Calculated properties

| formula | symmetry | system | method | calculated VBM–CBM gap [eV] |
|---|---|---|---|---|
| Ca3ZrPd4(110) surface | P4/mmm, tetragonal | 7.2 Å slab | HISS | 0.0 |
| Ti2BN(001) surface | Cmcm, orthorhombic | 9.0 Å slab | hybrid DFT (HSE06) | 0.0 |
| Rb2AgNbS4(100) surface | Fddd, orthorhombic | 5.8 Å slab | HSE12 | 1.3 |
| scheelite-type ErVO4(001) surface | - | 11.0 Å slab | hybrid DFT (HSE06) | 4.3 |